crystal & symmetry & functional & result \\
\hline
Al4AsSb3 & P3m1 & DFT-PBEsol & Debye temperature (elastic) 294.6 K \\
Sc2Se2Te & Immm & DFT-PBEsol & CBM effective mass 0.41 m₀ \\